DFT results

Formula	Space group	System	Theory	Remark	Result	experiment
MgPb2S3	Immm	-	r²SCAN	doubtful	harmonic average of the effective mass of holes over crystal directions 0.414 m_0	-
Th2S2SeH2	R-3m	isolated sheet, 3 layers thick	r²SCAN+rVV10	doubtful	harmonic average of the effective mass of holes over crystal directions 0.967 m_0	-
MgAgCl3	P21/m	-	GGA-PBEsol	doubtful	harmonic average of the effective mass of holes over crystal directions 1.751 m_0	-
CaZnCl4	I41/a	-	r²SCAN	doubtful	harmonic average of the effective mass of holes over crystal directions 1.611 m_0	-
ordered Zn0.5Cd0.25Hg0.25Te0.25Se0.75	Cm	-	GGA-PBEsol	doubtful: the gap is so narrow that the bands may be inverted	harmonic average of the effective mass of holes over crystal directions 0.083 m_0	-
ordered Cd0.2Zn0.8Se0.8Te0.2	I-4m2	-	GGA-PBEsol	-	harmonic average of the effective mass of holes over crystal directions 0.190 m_0; G_VRH 24.22 GPa; polycrystalline Young's modulus (Hill) 63.91 GPa; single-crystal elastic constant C11 97.99 GPa; single-crystal elastic constant C12 29.96 GPa	-
LiScTi2O6	Pmc21	-	r²SCAN	doubtful	harmonic average of the effective mass of holes over crystal directions 2.040 m_0	-
β-InSe	-	-	DFT-LDA	-	harmonic average of the effective mass of holes over crystal directions 0.092 m_0	InSe (γ, R3m): hole mass 0.17 m_e (along c, photoluminescence)
Al2Si2S5O	Cm	-	GGA-PBEsol	doubtful	harmonic average of the effective mass of holes over crystal directions 0.571 m_0	-
YSc2N3	P4/nmm	-	MS-PBEl	-	harmonic average of the effective mass of holes over crystal directions 0.359 m_0	-
ordered Hf0.25Zr0.25Ti0.5S2	C2/m	isolated sheet, 2 layers thick	r²SCAN	-	harmonic average of the effective mass of holes over crystal directions 0.220 m_0	-
TiMn2O6	P-31m	-	r²SCAN	not the ground state	harmonic average of the effective mass of holes over crystal directions 1.270 m_0; largest on-site spin moment 2.767 μB	-